Calculated properties

According to harmonic transition-state theory on RPBE//rev-vdW-DF2, the dissociation of MoO₂Cl₂* into MoOCl₂* and O* on Si-terminated hexagonal MoSi₂(101̄1) (remark: the barrier may be too low, as DFT didn't follow the whole path) has a log10(kf/s⁻¹) at 200 °C of 1.9, a log10(kf/s⁻¹) at 300 °C of 3.8, a log10(kf/s⁻¹) at 400 °C of 5.2, a lg(k_rev/s⁻¹) at 300 °C, site-normalised, unit coverages of -0.4 and a base-10 logarithm of the reactive sticking coefficient at 300 °C of -1.2.

According to harmonic transition-state theory on optB88-vdW//rev-vdW-DF2, the reaction SiI₂CH₂CHCH₂* → CH₂CHCH₂* + SiI₂* on Ni-terminated δ-Ni₂Si(100) (axes b < a < c) (remark: the same calculation in rev-vdW-DF2 missed its lab check on barriers) has a log10(kf/s⁻¹) at 200 °C of 3.8, a log10(kf/s⁻¹) at 300 °C of 5.4 and a log10(kf/s⁻¹) at 400 °C of 6.5.

At the harmonic transition-state theory on rev-vdW-DF2 level, *AlHF₂ → *AlF₂ + *H on the Al/Ni-terminated NiAl(110) facet (remark: this method missed its lab check on barriers) shows a log10(kf/s⁻¹) at 200 °C of 13.0, a log10(kf/s⁻¹) at 300 °C of 13.1, a log10(kf/s⁻¹) at 400 °C of 13.1, a lg(k_rev/s⁻¹) at 300 °C, site-normalised, unit coverages of 11.6 and a base-10 logarithm of the reactive sticking coefficient at 300 °C of 0.0.

According to harmonic transition-state theory on r2SCAN+rVV10//rev-vdW-DF2, the reaction Al(N(CH3)2)3* + CuI* → Al(N(CH3)2)3I* + Cu* on Al-terminated θ-CuAl2(001) (remark: the same calculation in rev-vdW-DF2 missed its lab check on barriers; the saddle is only one stage's, and another may be higher; DFT didn't follow the whole path) has a base-10 logarithm of the per-site forward rate constant in s⁻¹ at 200 °C and unit coverages of -4.5, a base-10 logarithm of the per-site forward rate constant in s⁻¹ at 300 °C and unit coverages of -1.7 and a base-10 logarithm of the per-site forward rate constant in s⁻¹ at 400 °C and unit coverages of 0.3.

According to harmonic transition-state theory on optB88-vdW//rev-vdW-DF2, the reaction Ru(C2H5)Cp(CO)2* → Ru(cyclo[CCHCHCHCH])(C2H5)(CO)2* + H* on Ru(0001) precovered with 5.0 C2H5 per nm² (1.59 nm² cell) (remark: the same calculation in rev-vdW-DF2 missed its lab check on clean surfaces' barriers; the layer rearranges into a higher form than its reference, and a lower one may exist; the search may have missed a lower arrangement of the layer; may be too fast, as any rise to the separated fragments isn't counted) has a log10(kf/s⁻¹) at 200 °C of 7.2, a log10(kf/s⁻¹) at 300 °C of 8.3, a log10(kf/s⁻¹) at 400 °C of 9.0 and a log₁₀ of the reaction probability per gas-surface collision at 300 °C, without blocking by the layer of -1.2.

According to harmonic transition-state theory on r2SCAN+rVV10//rev-vdW-DF2, the reaction Al(MeCp)I* → AlI* + (MeCp)* on Al/Sc-terminated Al3Sc(111) (remark: the same calculation in rev-vdW-DF2 missed its lab check on barriers; an adsorbate has partly split) has a log10(kf/s⁻¹) at 200 °C of 9.7, a log10(kf/s⁻¹) at 300 °C of 10.1 and a log10(kf/s⁻¹) at 400 °C of 10.4.

At the harmonic transition-state theory on rev-vdW-DF2 level, the reaction Ti(N(CH3)2)* + H* → Ti* + HN(CH3)2* on Si/Ti-terminated C54-TiSi2(131) (axes a < b < c) (remark: this method missed its lab check on barriers) shows a base-10 logarithm of the per-site forward rate constant in s⁻¹ at 200 °C and unit coverages of -1.0, a base-10 logarithm of the per-site forward rate constant in s⁻¹ at 300 °C and unit coverages of 1.5, a base-10 logarithm of the per-site forward rate constant in s⁻¹ at 400 °C and unit coverages of 3.2 and a lg(k_rev/s⁻¹) at 300 °C, site-normalised, unit coverages of 6.4.

According to harmonic transition-state theory on RPBE//rev-vdW-DF2, the reaction of adsorbed NH₃ with adsorbed F to form adsorbed NH₂ and adsorbed HF on the Si-terminated (111) facet of CoSi₂ (remark: a lower minimum lies just before the saddle) has a base-10 logarithm of the per-site forward rate constant in s⁻¹ at 200 °C and unit coverages of 0.8, a base-10 logarithm of the per-site forward rate constant in s⁻¹ at 300 °C and unit coverages of 2.9 and a base-10 logarithm of the per-site forward rate constant in s⁻¹ at 400 °C and unit coverages of 4.4.